Calculated properties

Within vdW-DF3-opt1, a (100) slab of baryte (barium sulfate) (4.4 Å slab) (remark: doubtful: it includes the strain energy of another functional's geometry) is found to have a surface formation energy of 0.55 J m-2. Within DFT (LDA), Cd substituting for Sn in Cu₄ZnSn (F4̄3m, cubic) (sublattice concentration 1/4) is found to have a density of states within about 0.4 eV of the Fermi energy of 0.356 states/eV per atom. W₂Mo₃ (I4/mmm, tetragonal) was studied in DFT-PBEsol, where its density of states within about 0.2 eV of the Fermi energy equals 0.549 states/eV per atom. CoCuInSb (Pmn2₁, orthorhombic) was studied in DFT-HSE06, where its ΔE_f equals 0.17 eV atom⁻¹. the Co₅Pd₃(112̄0) surface (P3m1, trigonal) (5.2 Å slab) was studied in HISS (remark: doubtful: the run may have ended in a false, metastable or unconverged electronic or spin state), where its work function equals 4.47 eV. Within DFT-HSE06, the TaMoSi(101̄0) surface (P6̄2m, hexagonal) (6.0 Å slab) is found to have a density of states within about 0.2 eV of the Fermi energy of 0.487 states/eV per atom. Within PET-OMat-S+D3(BJ) (machine-learned potential), CdHg6SeTe2S4 (Cm) is found to have a transverse elastic wave velocity in the polycrystal of 1.271 km s⁻¹ and a Debye temperature from elastic wave velocities of 139.5 K. the Pb₂CdSe₃(101̄0) surface (P3̄m1, trigonal) (7.3 Å slab) was studied in DFT-HSE06, where its computed band gap equals 1.47 eV. Within DFT-r2SCAN, Br substituting for C in Al₄CO₄ (aluminum tetraoxycarbide) (Cmc2₁, orthorhombic) (sublattice concentration 1/6) is found to have a substitution energy E_sub of 5.28 eV. YLuS2Te (C2) was studied in DFT-r2SCAN, where its bulk modulus K equals 52 GPa. The (100) surface of RhPdAs (P4/nmm) (3.9 Å film) was studied in HISS (remark: doubtful: it includes the strain energy of another functional's geometry), where its surface formation energy equals 1.37 J m-2. the La₂NiGa₆(111) surface (Fm3̄m, cubic) (20.4 Å slab) was studied in DFT-HSE06, where its density of states within about 0.2 eV of the Fermi energy equals 0.307 states/eV per atom. Within mTASK, a (110) surface slab of Na₂LiCoH₆ (ca. 7 Å thick, outermost hydrogen exchanged for chlorine) (remark: doubtful: the cell's symmetry or starting geometry may have kept it from a lower structure) is found to have a work function of 3.24 eV. A neutral Si vacancy defect in Nb₂Ni₃Si (P6₃/mmc, hexagonal) (36-atom supercell, elemental reference states) was studied in DFT-PBEsol, where its formation energy equals 3.96 eV. Within DFT-PBEsol, a neutral Co antisite on the Ge site in Fe₁₂CoGe₃ (Pm3̄m, cubic) (32-atom simulation cell) is found to have a density of states within about 0.4 eV of the Fermi energy of 0.965 states/eV per atom, a spin polarisation near the Fermi level of -20.15 %, a net magnetic moment of the simulation cell (spin only) of 54.24 μ_B and a largest atomic spin magnetic moment of 2.462 μ_B. Within MACE-MPA-0 (machine-learned potential), Sr₂PbC₃O₉ (C2, monoclinic) (remark: doubtful: the cell and its end members may not have kept one structure) is found to have a ΔE_mix vs. R32 PbCO₃ and R32 SrCO₃ of 0.279 meV per atom. Within PET-OMat-S (machine-learned potential), the Y₄RuPt₃(110) surface (P4/mmm, tetragonal) (7.3 Å slab) is found to have a surface formation energy of 1.12 J m-2. A neutral S interstitial in Y3SeS2 (P-3m1) (24-atom cell) was studied in r2SCAN+SOC, where its density of states within about 0.4 eV of the Fermi energy equals 0.407 states/eV per atom. Within DFT-HSE06, a neutral Sr vacancy defect (next to 4 Rh and 4 Si) in Sr₂Rh₂GeSi (P4mm, tetragonal) (24-atom simulation cell) is found to have a density of states within about 0.4 eV of the Fermi energy of 0.446 states/eV per atom. the W₄Mo₃(110) surface (C2/m, monoclinic) (4.3 Å slab) was studied in DFT-HSE06, where its computed band gap equals 0.00 eV. Within DFT-PBEsol, a (001) surface slab of CsAuTe (slab thickness of about 14 Å) is found to have a cell parameter a of 5.393 Å, a cell parameter along the b axis of 5.888 Å, a mean nearest-neighbour (NN) spacing of 2.981 Å and a vertical distance between the top and bottom atoms of 11.58 Å. Sb substituting for Zn (site 1 of 8) in Zn₂STe (P3m1, trigonal) (sublattice concentration 1/24) was studied in DFT-r2SCAN, where its net magnetic moment of the simulation cell (spin only) equals 1 μ_B and its largest atomic spin magnetic moment equals 0.339 μ_B. Cu substituting for Ag in Zr₂AgIn (P4/mmm, tetragonal) (sublattice concentration 1/8) was studied in r2SCAN+SOC, where its density of states within about 0.4 eV of the Fermi energy equals 0.762 states/eV per atom. Within DFT-PBEsol, Sb substituting for Sn (site 1 of 2) in Pd₁₂AgSn₃ (P4/mmm, tetragonal) (sublattice concentration 1/6) is found to have a density of states within about 0.4 eV of the Fermi energy of 0.684 states/eV per atom.